Computed values

compound & space group & case & method & remark & result \\
\hline
aqueous reaction Si(OH)$_2$F-OH + HF (Si-O bond cleavage) & - & 3 additional explicit H₂O, etchant at 1 mol L⁻¹, associative reaction path & LC-ωPBE-D3(BJ)/SMD//B3LYP-D4 & this method missed its lab check; in ωB97M-V/SMD it lies below a neighboring minimum, so is no barrier from that side & Gibbs energy of the second transition state relative to the separated reactants (H transfer, 25 °C) 19.8 kJ/mol \\
clean Si(001)-(2×1) with rebonded SB steps & - & reaction SiHCl3(g) → SiCl3* + H* (dissociative adsorption) at two neighbouring rebonded atoms at a step's foot (bare Si and bare Si), 4.73 nm² surface cell & transition-state theory on RPBE//r2SCAN+rVV10 & r2SCAN+rVV10 missed its lab check on barriers; a structure isn't fully relaxed; its electronic state is in doubt; the steps were kept buckled, though a level form with spins is lower in some methods & log10 of the rate of crossing the barrier in s⁻¹ (from the gas at 1 Torr, per free site, 400 °C) -1.9; log10 of the rate of crossing the barrier in s⁻¹ (from the gas at 1 Torr, per free site, 600 °C) -1.1; log10 of the rate of crossing the barrier in s⁻¹ (from the gas at 1 Torr, per free site, 800 °C) -0.5; log10 of the rate of crossing the barrier in s⁻¹ (from the gas at 1 Torr, per free site, 1000 °C) -0.1 \\
gaseous BMe2(NH3) & - & name: amminedimethylboron & binary-encounter-Bethe (BEB) theory on Hartree-Fock orbitals with an ωB97M-V threshold & not checked against measurements & electron-impact ionization rate coefficient (Maxwellian electrons, kT = 2 eV) 2.1e-15 m³/s; electron-impact ionization rate coefficient (Maxwellian electrons, kT = 3 eV) 7.5e-15 m³/s; electron-impact ionization rate coefficient (Maxwellian electrons, kT = 5 eV) 2.8e-14 m³/s; electron-impact ionization rate coefficient (Maxwellian electrons, kT = 10 eV) 1e-13 m³/s \\
4H-SiC & P6$_3$mc, #186 & Si-on-C antisite defect complexed with Mg on the Si site, 4H, q = 0, point group C3v & RPBE at r2SCAN's lattice & - & mean distance from Mg to 3 C neighbours (for the defect's Mg) 2.022 Å \\
gas-phase reaction Rh(Me-amd)(C2H4)2 → Rh(C2H4)2 + Me-amd & - & Me-amd: N,N'-dimethylacetamidinato & a collision-limit estimate on ωB97M(2)//PBE0-D3(BJ) & not checked against measurements; far from the other functionals & log10 of an upper bound on the high-pressure rate constant in s⁻¹ (200 °C) -19.1; log10 of an upper bound on the high-pressure rate constant in s⁻¹ (300 °C) -12.3; log10 of an upper bound on the high-pressure rate constant in s⁻¹ (400 °C) -7.6 \\
reaction NiCp(NO)* → Ni(cyclo[CCHCHCHCH])(NO)* + H* on Ni(111) & - & - & harmonic transition-state theory on rev-vdW-DF2 & this method missed its lab check on barriers; a ligand is bound by another atom than usual & log10 of the backward rate constant in s⁻¹ (300 °C, per site at unit coverages) 1.9 \\
Mo(CH$_2$CHCHCH$_2$)$_3$* → Mo(CH$_2$CHCHCH$_2$)$_2$(CH$_2$CHCCH$_2$)* + H* on Mo(110) & - & - & optB88-vdW//rev-vdW-DF2 & this method puts whole depositions too far uphill & reaction energy (each species adsorbed separately) -0.55 eV \\
gas-phase reaction W(nPr)F5 → WF5 + nPr & - & - & a collision-limit estimate on ωB97M-V//PBE0-D3(BJ) & not checked against measurements & log10 of an upper bound on the high-pressure rate constant in s⁻¹ (200 °C) 0.4; log10 of an upper bound on the high-pressure rate constant in s⁻¹ (300 °C) 3.9; log10 of an upper bound on the high-pressure rate constant in s⁻¹ (400 °C) 6.4 \\
aqueous cleavage of the Si-O bond of Si(CH3)3-OSi(OH)3 (a cluster model of a silylated oxide or low-k film) by HCl & - & 3 additional explicit water molecules, 1 M preassociated etchant, direct pathway without adduct formation & r2SCAN-D4/SMD//B3LYP-D4 & this method missed its lab check & Gibbs energy of the reactant complex relative to the separated reactants (25 °C) 9.3 kJ/mol; Gibbs energy of the transition state relative to the separated reactants (Si-Cl forms, Si-O breaks and H transfer, 25 °C) 107.5 kJ/mol; Gibbs energy of the product complex relative to the separated reactants (25 °C) 50.6 kJ/mol \\
amorphous ternary oxide containing gallium and zinc in a mole ratio of 1 to 5 & - & O atom (of a hydroxyl; neighbours Zn at 1.92 Å (which has 4 O), Zn at 2.07 Å (4 O), Zn at 2.09 Å (4 O); H at 0.997 Å; 1.0 Å from the defect) at interstitial H (charge +1; as a hydroxyl; nearest metals Zn at 2.3 Å, Zn at 2.4 Å, Zn at 2.5 Å, Zn at 2.7 Å and Zn at 3.0 Å) & LAK on r2SCAN geometries & such values missed their lab check; a learned potential made the glass & quadrupole coupling C_Q of ¹⁷O -4.70 MHz; field-gradient asymmetry η 0.68 \\
amorphous ternary oxide containing indium and gallium in a mole ratio of 1 to 2 & - & Ga atom (neighbours O at 1.84, 1.93, 1.93 and 1.95 Å; nearest metal Ga at 3.03 Å; 1.9 Å from the defect) at an O vacancy (charge +1; the missing O was bonded to 1 In and 2 Ga; nearest metals In at 1.9 Å, Ga at 1.9 Å, Ga at 2.3 Å, Ga at 3.1 Å and Ga at 3.7 Å) & LAK on r2SCAN geometries & not checked against measurements; a learned potential made the glass; the isotropic part lacks core polarization; this form is never the stable one in HSE06 & isotropic ⁶⁹Ga hyperfine coupling 886 MHz; principal ⁶⁹Ga hyperfine value (smallest in size) 848 MHz; principal ⁶⁹Ga hyperfine value (middle in size) 849 MHz; principal ⁶⁹Ga hyperfine value (largest in size) 962 MHz \\
CF$_3$CH$_2$ + H⁻ channel of DEA to gaseous CH$_3$CF$_3$ & - & parent molecule: 1,1,1-trifluoroethane & PBE0-D3(BJ)//ωB97X-D3(BJ) & not checked against measurements & thermochemical threshold energy at 0 K 3.76 eV \\
S-for-Si substitution at the CoSi$_2$(111)/3C-SiC(111) coincidence-lattice interface with Si/Si terminations & - & substituting at the Si site of greatest compression, areal density one solute per 1.10 nm², 9:13 cell matching, rotation angle 13.9°, SiC in-plane strains of 1.5% and 1.5% & DFT-r2SCAN & not checked against measurements; an idealized interface, with no sites tried inside the SiC & segregation energy from a substitutional site in bulk CoSi2 (negative if bound) 0.34 eV \\
bare non-crystalline InGaZnO$_4$ & - & C atom (bonded to 2 H, O and C; C-O 1.41 Å, C-C 1.51 Å; one of 3 alike) of intact adsorbed Si(OEt)4, adsorbate coverage of 0.86 per nm² & r2SCAN on r2SCAN+rVV10 geometries & one small patch, and a learned potential made the glass; at best metastable, as a reacted form is lower & Bader charge of C (ground state) 0.62 e; Bader charge of C (with the core hole, counting its charge) -0.52 e; adsorbate's gain of Bader electrons with the core hole (which overstates the charge transfer) 0.10; range of the initial-state C 1s shifts over the like atoms (highest less lowest) 0.09 eV \\
the gas-phase ion-pair formation e⁻ + TaF5(NH3) → TaF5⁻ + NH3⁺ + e⁻ & - & - & r2SCAN-D4//ωB97X-D3(BJ) & not checked against measurements & thermochemical threshold energy at 0 K 10.19 eV \\
isolated neutral Br–Pt diatomic system & - & lowest state found, referenced to the free atoms & scalar-relativistic MP2 & not checked against measurements; lacks spin-orbit coupling, which matters here & interaction energy (1.1 Å apart) 135.7 eV; interaction energy (1.2 Å apart) 83.60 eV; interaction energy (1.3 Å apart) 51.15 eV; interaction energy (1.4 Å apart) 30.63 eV; interaction energy (1.5 Å apart) 17.54 eV; interaction energy (1.6 Å apart) 9.191 eV \\